Relaxed structures from a DFT study of the gas-phase abstraction Pt(MeCp)(CH3)3 + Br → Pt(cyclo[C(CH2)CHCHCHCH])(CH3)3 + HBr

They can include metastable forms and fragments. Learned potentials proposed many of the starting structures.

The reactants' complex (1 Br, 9 C, 16 H and 1 Pt atoms, doublet), relaxed in ωB97X-D3(BJ):
27
pbc="F F F"
Pt 0.97 -0.245 -0.395
C 0.596 -1.063 -2.234
H 0.95 -2.11 -2.223
H -0.482 -1.064 -2.467
H 1.118 -0.537 -3.047
C 2.913 -0.068 -0.922
H 3.047 -0.001 -2.011
H 3.392 -0.99 -0.547
H 3.373 0.793 -0.422
C 0.635 1.54 -1.279
H 0.433 2.233 -0.451
H -0.226 1.464 -1.956
H 1.52 1.866 -1.839
C -1.985 1.664 1.809
H -2.563 2.147 1.007
H -1.031 2.212 1.92
H -2.53 1.753 2.76
C -1.67 0.249 1.488
C -1.43 -0.806 2.418
H -1.457 -0.697 3.502
C -1.067 -1.932 1.715
H -0.777 -2.896 2.135
C -1.089 -1.617 0.282
H -1.014 -2.352 -0.521
C -1.446 -0.28 0.144
H -1.77 0.215 -0.771
Br 1.588 0.523 1.907
